DFT results

Co<sub>2</sub>Ir<sub>3</sub>(01-12) (R-3m), Ir termination above Co, Ir and Co
functional: DFT-r2SCAN
E<sub>surf</sub>: 2.58 J/m2

wurtzite BP (P63mc), (11-20) surface, ending in BP over BP
functional: DFT-r2SCAN
E<sub>surf</sub>: 1.73 J/m2

MgBeS<sub>2</sub>(102) (I-42d), S termination above Mg<sub>2</sub>Be<sub>2</sub>S<sub>2</sub>
functional: DFT-r2SCAN
E<sub>surf</sub>: 0.63 J/m2

C16H12CdCl2N4O2 (C2/c), (001) surface, ending in H over H and H
functional: r2SCAN+rVV10
E<sub>surf</sub>: 0.20 J/m2

Fe<sub>6</sub>Ga<sub>5</sub>(110) (C2/m), a half layer of Fe termination above FeGa
functional: DFT-r2SCAN
E<sub>surf</sub>: 1.85 J/m2

barium yttrium niobate(111) (Fm-3m), a half layer of Y termination above BaO<sub>3</sub>
functional: DFT-r2SCAN
E<sub>surf</sub>: 1.57 J/m2

NaAlP<sub>2</sub>S<sub>6</sub>(110) (Fdd2), 2 S (out of 6 S) termination above 4 S (out of 6 S) and P
functional: DFT-r2SCAN
E<sub>surf</sub>: 0.21 J/m2

B1 yttrium monosulphide(100), YS termination above YS
functional: DFT-r2SCAN
E<sub>surf</sub>: 0.65 J/m2